Computed values

formula; space group; case; functional; remark; result
amorphous In-Ga-O with In:Ga = 1:1; -; "O atom (bonded to 3 In and 1 Ga; 3.72 Å from the defect) at an O vacancy holding one H (charge -1; as H on metal; the missing O was bonded to 2 In and 2 Ga; nearest metals Ga at 2.3 Å, In at 2.3 Å, Ga at 2.5 Å, In at 2.7 Å and Ga at 2.8 Å)"; HSE06 on r²SCAN geometries; "such values missed their lab check; a learned potential made the glass; it may ionize in a larger cell; metals trap two of the electrons, and in HSE06 such forms are almost never as stable as charge +1"; ¹⁷O NMR quadrupolar coupling parameter C_Q 2.42 MHz
amorphous In-Ga-Zn-O (In:Ga:Zn = 2:3:1); -; "O atom (neighbours Ga at 1.89 Å (which has 5 O), Zn at 2.11 Å (4 O), In at 2.11 Å (4 O), Zn at 2.13 Å (4 O); 3.5 Å from the defect) at an O vacancy holding one H (charge 0; as H on metal; the missing O was bonded to 1 In, 1 Ga and 1 Zn; nearest metals Ga at 1.9 Å, Zn at 2.0 Å, In at 2.1 Å, In at 3.2 Å and In at 3.2 Å)"; LAK on r²SCAN geometries; "a learned potential made the glass; it may ionize in a larger cell; this form is never the stable one in HSE06"; "s-projected atomic spin population (PAW sphere) 0.004 electrons; p-orbital spin population in the atom's PAW sphere 0.049 electrons"
indium monophosphide; F-43m, No. 216; recoil event initiated on the phosphorus sublattice, bonded to 4 In, 144-atom cell at 0 K, kicked along [-0.2 -1 -0.57], 29° from pointing at a bonded neighbour, on a line that passes 1.2 Å from the In atom 2.2 Å ahead, one trajectory after a recoil of 14.3 eV; r2SCAN; not checked against measurements; maximum potential energy along the trajectory relative to the perfect crystal 12.18 eV
amorphous In-Zn oxide (In:Zn = 1:2); -; "O atom (bonded to 1 In and 3 Zn; 3.70 Å from the defect) at interstitial H (charge +1; as a hydroxyl; nearest metals Zn at 2.2 Å, In at 2.5 Å, In at 2.7 Å, Zn at 2.8 Å and Zn at 2.9 Å)"; LAK on r²SCAN geometries; "such values missed their lab check; a learned potential made the glass"; ¹⁷O NMR quadrupolar coupling parameter C_Q 3.45 MHz
the reaction AlH3(N(CH3)3)* → AlH3* + N(CH3)3* on Al-terminated γ-TiAl(110) precovered with 7.3 Br per nm²; -; 1.37 nm² cell; rev-vdW-DF2; "this method missed its lab check on clean surfaces' barriers; the layer has a lower arrangement that the search missed; the barrier may be too high, as the path starts above the reactants' lowest state; the saddle has no imaginary mode on a rigid slab; the surface itself rearranges; counts from the reactant's rearranged layer; the top may be too high, as its layer is in a higher form than the reactant's; may include a further rebuilding of the surface; any barrier to entering the layer is left out"; TS energy vs. gas-phase reactant -0.91 eV
HfZrO4; Pc; Au on Hf's site, net spin 0 μB at charge -1 and 1 μB at charge -2; r2SCAN; "the host also self-traps holes; such values missed their lab check"; emission FWHM at 0 K for hole capture in charge state -2 0.54 eV
amorphous In-Zn-O with In:Zn = 1:3; -; "O atom (neighbours Zn at 1.87 Å (which has 4 O), Zn at 1.92 Å (4 O), Zn at 1.96 Å (4 O); 3.88 Å from the defect) at an O vacancy holding one H (charge -1; as H on metal; the missing O was bonded to 1 In and 3 Zn; nearest metals In at 1.5 Å, Zn at 1.8 Å, Zn at 1.9 Å, Zn at 2.2 Å and In at 3.3 Å)"; HSE06 ΔSCF on r²SCAN geometries; "not checked against measurements; a learned potential made the glass; it may ionize in a larger cell; metals trap two of the electrons, and in HSE06 such forms are almost never as stable as charge +1; without the cell's charged background, about 0.2 eV higher per unit of positive charge"; O 1s core-level binding energy shift relative to the O average in the defect-free film -0.84 eV
am-InGaZnO4; -; "In atom (neighbours O at 2.05, 2.06, 2.07 and 2.13 Å; nearest metal Ga at 3.17 Å; 2.19 Å from the defect) at an O vacancy (charge +2; the missing O was bonded to 3 In; nearest metals In at 2.1 Å, In at 2.2 Å, In at 2.4 Å, Ga at 3.2 Å and In at 3.3 Å)"; HSE06 ΔSCF on r²SCAN geometries; "not checked against measurements; a learned potential made the glass; without the cell's charged background, about 0.2 eV higher per unit of positive charge"; In 3d core-level binding energy shift relative to the In average in the defect-free film 0.72 eV
SiH3Cl* → SiH2Cl* + H* over RuSi(110) in the CsCl structure type, Ru/Si-terminated, carrying 6.2 CO/nm²; -; 0.97 nm² cell; rev-vdW-DF2; "this method missed its lab check on clean surfaces' barriers; it may split as it lands"; E_a from the adsorbed reactant 0.65 eV
interstitial Zn in amorphous Na2Si2O5; -; charge +2, mean over cells; HSE06 on r²SCAN geometries; "not checked against measurements; a learned potential made the glass; a lower path may be missing"; E_m for migration 10 Å away from the lowest-energy site 1.81 eV
H-precovered AlN(0001); -; "reaction Ga(C2H5)3(g) + H* → Ga(C2H5)2* + C2H6(g) (exchange with a surface group; the molecule's C atom bonds to the surface group's H atom, and the rest of the molecule stays on the surface) at a surface Al atom, H on three top atoms in four, 1.00 nm² cell"; RPBE//r²SCAN+rVV10; "not checked against measurements; other bonds change too"; "energy change on going from the separated reactants to the separated products -1.60 eV; reaction energy excluding product desorption (separated reactants to adsorbed products) -1.39 eV; desorption energy E_des (gaseous product) -0.21 eV"
titanium disilicide; Cmcm, No. 63; N bound to the Si vacancy, the lowest of the inequivalent Si sites, N next to 3 Si and 2 Ti; r2SCAN; not checked against measurements; "ZPE-uncorrected E_bind(N_i–vacancy) with attraction taken as positive 0.58 eV; vacancy trapping energy of interstitial nitrogen with zero-point correction (positive when trapping is favorable) 0.59 eV"